DFT results

Calculations on a Ga vacancy with added H near the interface of amorphous SiO2 on amorphous InGaZnO4 (model 2) (2.4 Å into the amorphous InGaZnO4 from interface 1) with r2SCAN (remark: one site in one model; the glass itself may hold the carrier; the defect moves or rebonds away from this site; includes a wider rearrangement of the stack; the same calculation in HSE06 missed its lab check) yield a defect level (+2/0) above E_V of a-InGaZnO4 of 0.61 eV and a defect level (0/-2) above E_V of a-InGaZnO4 of 0.97 eV. Calculations on a Ga vacancy containing extra H near the interface of amorphous Al2O3 on amorphous InGaZnO4 (2.2 Å deep in a-InGaZnO4, measured from interface 1) with TASK (remark: one site in one model; a metastable level in HSE06; the passivant doesn't stay bonded at the defect; includes a wider rearrangement of the stack; an unsure charge correction; its depth differs with its charge; the same calculation in HSE06 missed its lab check) yield a defect level (0/-1) above E_V of a-InGaZnO4 of 1.00 eV.